Simulation summary

| Formula | Space group | Method | Result |
|---|---|---|---|
| RbIrS2 | R3m | WC | conduction-band effective mass 0.41 m₀ |
| LaIrAl6 | P4/mmm | r2SCAN meta-GGA | enthalpy of formation -0.62 eV/atom |